Formula; Space group; Theory; Real part of the dielectric function at 633 nm; Imaginary permittivity ε″ at 633 nm
CoNiAs4; P2/m; r²SCAN; 18; 23
Li3N-type trisodium nitride; -; r²SCAN; 4.3; 4.4